Calculated properties

Ti at the Σ5 (210)[001] symmetric tilt grain boundary in fcc Al (most stable site, one solute atom per 0.89 nm²) was studied in r²SCAN (remark: may depend on the cell's size), where its nearest Al neighbor distance of the Ti solute equals 2.73 Å, its Ti solute charge from Bader analysis equals 0.91 e and its Voronoi atomic volume of segregated Ti equals 15.7 Å^3.